W3Mo2S7Se3 [Cm]; rVV10; lowest optical phonon at the zone centre (negative if imaginary): 53.82 cm⁻¹
La5Ag4Sn [P4/mmm]; PET-OMat-S (machine-learned potential); lowest optical phonon at the zone centre (negative if imaginary): 27.11 cm⁻¹
IrCo2Ga [F-43m]; MACE-MPA-0 (machine-learned potential); lowest optical phonon at the zone centre (negative if imaginary): 139.8 cm⁻¹
CaIrP [I41md]; SevenNet-l3i5 (machine-learned potential); lowest optical phonon at the zone centre (negative if imaginary): 51.43 cm⁻¹